DFT results

Within PBEsol, CaRu₂C₂ (I4/mmm) is found to have a density of states within about 0.2 eV of the Fermi energy of 0.364 states/eV per atom, a shear modulus (VRH average) of 59.74 GPa, a VRH Young's modulus of 153.5 GPa, a C11 of 296.5 GPa, a C12 of 151.3 GPa and a C13 of 45.39 GPa.